First-principles data

YRh4Si2 (space group P42/mnm), Ga substituting for Si, 1 in 8 | DFT (LDA) | DOS within ~0.4 eV of EF 0.690 states/eV per atom
MgTiIrGa(1 1 0) surface (space group F-43m), t_film = 15.3 Å | r2SCAN+D3(BJ)+SOC | work function Φ 4.0 eV
Hf3PtSe8 (space group C2/m), nanosheet, 1-layer-thick film | DFT (LDA) | calculated direct gap Eg,dir 0.474 eV
Co2AlSi (space group P4/mmm), (110) surface, 15.2 Å film | DFT-PBEsol | mean nearest-neighbor separation 2.348 angstrom | separation of the film's two opposite outermost atomic planes 13.66 angstrom | smallest interatomic separation 2.241 angstrom